First-principles data

With HSE03+SOC, we obtain for TaPtZn₂ (110) (space group P4mm) (8.0-Å-thick slab) (remark: doubtful: it includes the strain energy of another functional's geometry) a surface energy of 1.76 J/m². With PBEsol+U, we obtain for Sr substituting for La (site 1 of 2) in La4MnOSe6 (space group P63mc) (1 in 8) a net spin moment of the cell of 9.008 μB and a largest spin moment on one atom of 4.515 μB. Calculations on Zn substituting for Si (site 1 of 3) in Co3Ni2Si10 (space group I4/mmm) (10% Zn) with r2SCAN yield a density of states within about 0.4 eV of the Fermi level of 0.330 states/eV per atom. Calculations on VRhSb (space group F-43m) with optPBE-vdW yield a density of states within about 0.4 eV of the Fermi level of 0.955 states/eV per atom, a spin polarisation near the Fermi level of 88.54 % and a largest spin moment on one atom of 1.112 μB. With r2SCAN, we obtain for As substituting for V in L10 VIr (space group P4/mmm) (1 in 16) a lattice constant a of 2.741 Å, a lattice constant c of 3.649 Å, a mean distance from the doped site to its 12 nearest neighbours of 2.738 Å and a change in volume per atom of 0.494 %. Calculations on Co substituting for Rh in A15 Cr3Rh (space group Pm-3n) (1 in 8) with r2SCAN (remark: doubtful: the cells may be in different spin or electronic states, so their differences needn't come from the stated change) yield a lattice constant a of 4.776 Å, a mean distance from the doped site to its 12 nearest neighbours of 2.729 Å and a change in volume per atom of 12.42 %. Calculations on a neutral Si vacancy (next to 4 Si, 2 Ta and 2 V) in TiTa2VSi8 (space group C2) (36-atom cell) with HSE06 yield a density of states within about 0.4 eV of the Fermi level of 0.295 states/eV per atom. Calculations on MgIrZn (110) (space group I4mm) (13.3-Å-thick slab) with r2SCAN+SOC yield a density of states within about 0.2 eV of the Fermi level of 0.396 states/eV per atom. With PBEsol, we obtain for Pd₂Ni₂Zn₃ (space group R-3m) a density of states within about 0.2 eV of the Fermi level of 0.512 states/eV per atom, a shear modulus (Hill average) of 40.53 GPa, a Young's modulus (Hill average) of 112.8 GPa, an elastic constant C11 of 284.7 GPa, an elastic constant C12 of 133.6 GPa and an elastic constant C13 of 109.0 GPa. Calculations on In₃Bi₂SbS₆ (space group Cm) with r2SCAN+rVV10 (remark: doubtful) yield a hole mass (harmonic mean over directions) of 0.344 m_e. With PBEsol, we obtain for HfVGe (space group Fmmm) (remark: doubtful: it relaxed to a cell whose proportions differ from the given one's by over 8%) a volume of 16.1 Å³ per atom. With r2SCAN, we obtain for TaPt (110) (space group P4/nmm) (7.1-Å-thick slab) (remark: doubtful) a density of states within about 0.2 eV of the Fermi level of 0.677 states/eV per atom.